formula; system; method; remark; thermodynamic energy threshold E_thr at 0 K [eV]
EI fragmentation Si2H5Cl + e⁻ → [SiH3]⁺ + SiH2Cl + 2e⁻ (gas phase); parent molecule: chlorodisilane; B2GP-PLYP-D3(BJ)//ωB97X-D3(BJ); not checked against measurements; 11.22
gas-phase electron-impact dissociative ionization InO + e⁻ → O⁺ + In + 2e⁻; -; ωB97M-V//ωB97X-D3(BJ); "not checked against measurements; unsure, as CCSD(T) disagrees"; 17.14
dissociative electron ionisation of an isolated Ir(C2H4)(CO) molecule into Ir(CO)⁺, neutral C2H4 and 2 outgoing electrons; -; B2GP-PLYP-D3(BJ)//ωB97X-D3(BJ); not checked against measurements; 10.46
gas-phase dissociative ionization e⁻ + EtSH → CH3CH2S⁺ (rearranged) + H + 2 e⁻; parent molecule: ethanethiol; ωB97M-V//ωB97X-D3(BJ); not checked against measurements; 10.80
electron-impact ion-pair formation from gas-phase MoOF3 giving MoF3⁺ and O⁻; -; CCSD(T)//ωB97X-D3(BJ); "not checked against measurements; some of this molecule's thresholds have a large triples correction"; 14.22
reaction HO2(g) + e⁻ → OH(g) + O⁻(g); parent molecule: hydroperoxyl radical; r²SCAN-D4//ωB97X-D3(BJ); not checked against measurements; 1.46
gas-phase dissociative electron attachment e⁻ + EtCOOH → CH2C(O)OH⁻ + CH3; parent molecule: propionic acid; CCSD(T)//ωB97X-D3(BJ); not checked against measurements; 1.91
dissociative ionization of gaseous NiHCl into NiCl + H⁺ + 2 e⁻ by electron impact; -; B2GP-PLYP-D3(BJ)//ωB97X-D3(BJ); "not checked against measurements; spin-contaminated; an electronic state is unsure"; 16.46
electron-impact ion-pair formation from gas-phase CClBr3 giving CClBr2⁺ and Br⁻; -; PBE0-D3(BJ)//ωB97X-D3(BJ); not checked against measurements; 6.79
gas-phase dissociative attachment (e + SnH3(NiPr2) → NiPr2 + SnH3⁻); -; B2GP-PLYP-D3(BJ)//ωB97X-D3(BJ); not checked against measurements; 0.75
reaction SiF3(NCO)(g) + e⁻ → SiF2(NCO)(g) + F⁻(g); -; r²SCAN-D4//ωB97X-D3(BJ); not checked against measurements; 3.54
gas-phase dissociative electron attachment e⁻ + HSCH2CH2SH → CH2CH2SH⁻ (as loosely held pieces) + SH; parent molecule: 1,2-ethanedithiol; ωB97M-V//ωB97X-D3(BJ); not checked against measurements; 1.09
gas-phase dissociative ionization e⁻ + SiH(NEt2)2 → Si(NEt2)2⁺ + H + 2 e⁻; -; r²SCAN-D4//ωB97X-D3(BJ); not checked against measurements; 8.92
gas-phase dissociative electron attachment e⁻ + MoCp2(OMe) → MoCp2 + OCH3⁻; -; PBE0-D3(BJ)//ωB97X-D3(BJ); not checked against measurements; 1.15
gas-phase dissociative ionization e⁻ + MoCp(NH2) → MoCp + NH2⁺ + 2 e⁻; -; r²SCAN-D4//ωB97X-D3(BJ); not checked against measurements; 15.17
gas-phase ion-pair formation e⁻ + ZrCpMe2 → ZrMe2⁺ + Cp⁻ + e⁻; -; PBE0-D3(BJ)//ωB97X-D3(BJ); not checked against measurements; 8.90